Calculated properties

ZrO₂(1̄11) (monoclinic, hydroxylated, bridging OH at 4.5 nm⁻²), surface Zr atom (bonded to 6 O; 1.8 Å below the adsorbate-free surface's top heavy atom) beside intact adsorbed Ta(NMe2)5, θ = 0.75 nm⁻²
functional: r2SCAN on r2SCAN+rVV10 geometries
remark: at best metastable, as a reacted form is lower; a bond of the surface opens; less sure, as electrons probably drifted into a level that the hole pulls down
Bader charge of Zr (with the core hole, counting its charge): 2.57 e